Task: estimate the hybrid DFT (HSE06) result for hexagonal La3MgAlS7 (space group P63) (NSP calculation).
Answer: ΔE_f -2.08 eV per atom

Task: estimate the r2SCAN+rVV10 result for orthorhombic CsYCoS3 (space group Cmcm).
Answer: cell volume per atom 26.3 Å^3/atom